Computed values

revPBE+D3(BJ) gives KF [Fm-3m] (-2% uniaxial strain along [001]) a strain energy per atom of 1.854 meV/atom and a longitudinal stress in uniaxial tension (+) or compression (−) of -1.603 GPa.
PET-MAD-S 1.6 (machine-learned potential) gives Zn8S5Se3 [P3m1] (+2% biaxial strain in the (0001) plane, other dimensions held) a strain energy per atom of 8.225 meV/atom and an average of the two in-plane principal stresses (tension taken as positive) of 3.046 GPa.
EAM (force field) predicts that Mg₃PdCu₈ [P4̄m2] (shear strain of +2.25% between the [100] and [001] directions) has a strain energy per atom of 1.054 meV/atom and a τ_shear of 1.021 GPa.
MACE-MPA-0 (machine-learned potential) gives TlFeO₃ [R3̄c] (-3% biaxial (101̄0) strain at constant perpendicular cell length) a strain energy per atom of 15.67 meV/atom and an average of the two in-plane principal stresses (tension taken as positive) of -7.600 GPa.